Compound  Space group  Case  Theory  Result  experiment
wurtzite SeZn  -  arsenic substituting for selenium, x_As = 5.56%  hybrid DFT (HSE06)  computed max. energy gap near EF 1.969 eV; computed energy of the lowest unoccupied state relative to the highest occupied state 0.130 eV; largest on-site spin moment 0.188 Bohr magnetons  undoped SeZn (wurtzite, P63mc): band gap = 2.8 eV
tetragonal O₆Pb₂TiZr  I4mm, No. 107  vanadium substituting for zirconium, 1 of 4 replaced  DFT-PBEsol  computed max. energy gap near EF 1.231 eV; computed energy of the lowest unoccupied state relative to the highest occupied state 0.549 eV  -
SnSi5N8  R-3m  -  HSE06@PBE  computed max. energy gap near EF 3.839 eV; computed energy of the lowest unoccupied state relative to the highest occupied state 3.839 eV  -
Ba2LaSbO6  R-3  -  hybrid DFT (HSE06)  computed max. energy gap near EF 5.854 eV; computed energy of the lowest unoccupied state relative to the highest occupied state 5.854 eV  -
HfSnS2Se2  P3m1  -  PBE0@PBE  computed max. energy gap near EF 2.000 eV; computed energy of the lowest unoccupied state relative to the highest occupied state 2.000 eV  -
monoclinic S₇SeSn₄  Pm, No. 6  neutral sulfur vacancy (site 6 of 7), 24-atom supercell  HSE06@PBE  computed max. energy gap near EF 1.072 eV; computed energy of the lowest unoccupied state relative to the highest occupied state 1.072 eV  -
hexagonal FH₂La  P6/mmm, No. 191  -  HSEsol  computed max. energy gap near EF 3.156 eV; computed energy of the lowest unoccupied state relative to the highest occupied state 3.156 eV  -
hexagonal Na₃Sb  P6₃/mmc, No. 194  calcium substituting for sodium (11-fold site), 1 of 18 replaced  DFT-PBE  computed max. energy gap near EF 0.340 eV; computed energy of the lowest unoccupied state relative to the highest occupied state 0.000 eV  undoped Na3Sb (α, P63/mmc): band gap = 1.1 eV
CdH₂O₂  -  two-dimensional (2D) nanosheet  hybrid DFT (HSE06)  computed max. energy gap near EF 3.732 eV; computed energy of the lowest unoccupied state relative to the highest occupied state 3.732 eV  -
matlockite-type BaFCl  P4/nmm  S substituting for Cl, 1 in 8  DFT-PBEsol  computed max. energy gap near EF 3.860 eV; computed energy of the lowest unoccupied state relative to the highest occupied state 0.377 eV  -
β-N₄Si₃  -  -  r²SCANh  computed max. energy gap near EF 5.775 eV; computed energy of the lowest unoccupied state relative to the highest occupied state 5.775 eV  N4Si3 (amorphous): band gap = 5.0 eV (approximate value)
rhombohedral AlO₃Sc  R3c, No. 161  neutral aluminum vacancy, 40-atom supercell  HSE06+D3(BJ)  computed max. energy gap near EF 4.963 eV; computed energy of the lowest unoccupied state relative to the highest occupied state 0.869 eV; cell spin magnetic moment 3 Bohr magnetons; largest on-site spin moment 0.539 Bohr magnetons  -